Simulation summary

amorphous Si46N32C26H28 (SiCN:H, [H] = 21 at.%), one H2 molecule, one cell's permeation bottleneck, inside a 6 Si/3 C/3 N ring, center 1.46 Å from the nearest original glass atom position, tightest contact 1.81 Å from H to H
functional: PBE0-D3(BJ) on r²SCAN+rVV10 geometries
remark: not checked against measurements; the glass is a bond-switching model; for the intact gas, which may also react with the glass
gas permeation barrier, taken as the maximum insertion energy along the easiest path through the glass with respect to the free gas: 1.40 eV
ETS − E_min for diffusion (TS: highest point of the easiest path through the glass, min: lowest-energy site): 1.54 eV

organosilicate glass (SiCOH) with 25% of the bridging O atoms replaced by CH2 (Si32C16O48H32 supercell), one He atom, at the bottleneck in one glass model, encircled by 8 Si, 2 C and 6 O atoms, centred 1.22 Å from the closest atom of the undistorted host, tightest contact 2.13 Å from guest He to host H
functional: rev-vdW-DF2 on r²SCAN+rVV10 geometries
remark: not checked against measurements; the glass is a bond-switching model
gas permeation barrier, taken as the maximum insertion energy along the easiest path through the glass with respect to the free gas: 0.23 eV
ETS − E_min for diffusion (TS: highest point of the easiest path through the glass, min: lowest-energy site): 0.27 eV

amorphous ZrO2, one H2 molecule, at one cell's bottleneck, in a ring of 4 Zr and 4 O atoms, centred 0.8 Å from the nearest atom of the undisturbed glass, closest contact H to O 1.92 Å
functional: rev-vdW-DF2 on r²SCAN+rVV10 geometries
remark: not checked against measurements; a learned potential made the glass; bonds of the glass change; for the intact gas, which may also react with the glass
gas permeation barrier, taken as the maximum insertion energy along the easiest path through the glass with respect to the free gas: 2.02 eV
ETS − E_min for diffusion (TS: highest point of the easiest path through the glass, min: lowest-energy site): 1.90 eV

B- and P-doped silica glass with B:P:Si = 3:2:14 (simulated as Si28B6P4O75), one Xe atom
functional: rev-vdW-DF2 on r²SCAN+rVV10 geometries
remark: not checked against measurements; the glass is a bond-switching model; in some cells a lower path may be missing, or counted from a lower form of the glass
gas permeation barrier, taken as the maximum insertion energy along the easiest path through the glass with respect to the free gas (median of 5 supercells): 2.33 eV
overall diffusion barrier along the optimal minimum-energy path (MEP) through the glass, referenced to the lowest-energy site (5-cell median): 2.28 eV